Computed values

- first transition state in the aqueous cleavage of the Si-O bond of Si(OSiH3)(CH3)2-OSiH3 (a cluster model of a low-k organosilicate) by HF with HCl, 3 further explicit waters, etchant at 1 mol/L, its parts already together, associative path; at this point: Si-F forms and 3 H transfers: B3LYP-D4/C-PCM Si-O distance (bond to the leaving group) 1.836 Å, magnitude of the imaginary frequency 400 cm-1, Si-F distance (forming bond) 1.994 Å, angle between the forming bond and the bond to the leaving group 175 degrees
- cleavage of CH3C(CH2)CH2* into CH3C(CH)CH2* and H* on Al/Cu-terminated η2-CuAl(001) (setting with b shortest and a longest): r2SCAN+rVV10//rev-vdW-DF2 (remark: the same calculation in rev-vdW-DF2 missed its lab check) activation barrier from the adsorbed reactant 1.55 eV
- tetragonal TiAl3 (titanium trialuminide) (I4/mmm, No. 139), mode I cleavage on (100), D022 structure, cut between atomic planes 1.91 Å apart, with Ti and Al outermost on both sides: r2SCAN (remark: r2SCAN probably overstates the clean faces' magnetism) largest atomic magnetic moment (rigidly separated, far apart) 0.31 μB
- antipolar Pbca phase of ZrO2 with La substituted on 6.25% of the cation sites and 1.56% of the O sites vacant for charge compensation, clamped to the polar phase's (001) plane at -1% biaxial strain, in its own lowest orientation, one quasi-random Zr30La2O63 cell: LDA (remark: not checked against measurements) shortest edge of the pseudocubic cell 4.991 Å, middle edge of the pseudocubic cell 5.102 Å, longest edge of the pseudocubic cell 5.187 Å
- cubic diamond (carbon), substitutional molybdenum, charge 0, spin 1, about Td symmetry, nucleus: C with 4 C at 1.50 to 1.56 Å, 2.59 Å from the atom with the most spin, mean of 12 alike: r2SCAN on HSE06 geometries (remark: in a test radical the isotropic part was over 25% off the all-electron value) isotropic ¹³C hyperfine coupling a 23.2 MHz, axial ¹³C hyperfine coupling b (A∥ = a + 2b) 1.69 MHz
- capture of a free electron by vapor-phase PH2(NiPr2) with dissociation to PH2⁻ + NiPr2: ωB97M-V//ωB97X-D3(BJ) (remark: not checked against measurements) thermochemical threshold energy at 0 K 1.54 eV
- fourth transition state in the aqueous cleavage of the Ge-Ge bond of Ge(OH)2F-GeH3 (a cluster model of germanium) by OH⁻, 3 further explicit waters, etchant at 1 mol/L, associative path; at this point: H transfer: B3LYP-D4/C-PCM Ge-Ge distance (bond to the leaving group) 4.291 Å, magnitude of the imaginary frequency 1122 cm-1
- a-InGaZnO (In:Ga:Zn = 3:2:1), Ga atom (bonded to 5 O; to 4 O without the defect; 3.20 Å from the defect) at an O vacancy (charge +2; the missing O was bonded to 2 In, 1 Ga and 1 Zn; nearest metals In at 2.5 Å, Zn at 2.5 Å, In at 2.6 Å, Ga at 3.1 Å and Ga at 3.1 Å): HSE06 on r2SCAN geometries (remark: such values missed their lab check; a learned potential made the glass) quadrupole coupling C_Q of ⁷¹Ga -19.3 MHz
- beta-Si3N4 (P63/m), P on Si's site: DD-RSH-CAM distance from the P atom to its nearest neighbour, N (charge -5) 1.85 Å, displacement of the P atom from the lattice site (charge -5) 2.41 Å
- P (Cmce), cleavage on the (001) plane, black-phosphorus-type structure, axes a < c < b, cut between atomic planes 0.76 Å apart: optB88-vdW on rescaled r2SCAN+rVV10 geometries (remark: not checked against measurements) relaxed work of separation (both faces together, in the 1×1 cell) 1.782 J/m², rigid work of separation (both faces together, unrelaxed) 1.914 J/m², peak traction (in rigid separation, estimated at r2SCAN+rVV10's peak opening) 10.1 GPa
- second intermediate in the aqueous cleavage of the Ge-O bond of Ge(OH)3-OSiH3 (a cluster model of SiGe's oxide) by water, 4 further explicit waters, in pure water, associative path; at this point: adduct: ωB97M-V/SMD//B3LYP-D4 Ge-O Wiberg bond order (bond to the leaving group) 0.54, intrinsic atomic orbital charge on the central Ge 1.71 e, intrinsic atomic orbital charge on the leaving O -0.99 e
- bare amorphous InGaZnO4, C atom (in C2H6N; bonded to 3 H and N; C-N 1.48 Å; one of 2 alike) of the adsorbed product of the step Hf(NMe2)3* → Hf(NMe2)2* + NMe2* (earlier: Hf(NMe2)4 dissociates at its bond to NMe2), coverage 0.86 per nm²: HSE06 ΔSCF on r2SCAN+rVV10 geometries (remark: not checked against measurements; one small patch, and a learned potential made the glass; the product may have lower forms) core-level C 1s binding-energy shift (relative to C bonded to 3 H and N in gaseous Hf(NMe2)4, a mean over 8 such atoms) 0.72 eV